At the r²SCAN+rVV10//rev-vdW-DF2 level, the reaction Mo((CH3)3CN)2(N(CH3)2)2* → Mo((CH3)3CN)(N(CH3)2)2* + (CH3)3CN* on Mo(321) precovered with 16.2 B per nm² (1.67 nm² cell) (remark: the same calculation in rev-vdW-DF2 missed its lab check on clean surfaces' barriers; the barrier may be far too high, as the path may not begin at the reactant's lowest pose; the surface itself rearranges; only an estimate, as no saddle converged) shows a saddle-point energy with respect to the gaseous reactant of -3.50 eV. At the rev-vdW-DF2 level, CH3OH* → CH2OH* + H* on Rh(211) precovered with 9.4 CO/nm² (A = 1.07 nm²) (remark: this method missed its lab check on clean surfaces' barriers; the barrier may be far too high, as the path may not begin at the reactant's lowest pose; any barrier to entering the layer is left out) shows a saddle-point energy with respect to the gaseous reactant of 0.19 eV. According to RPBE//rev-vdW-DF2, HCHO(ads) → HCO(ads) + H(ads) on Me-amd-precovered (3.1 nm⁻²) Ru(0001) (1.59 nm² cell, Me-amd: N,N'-dimethylacetamidinate) (remark: any barrier to entering the layer is left out) has a saddle-point energy with respect to the gaseous reactant of 0.07 eV.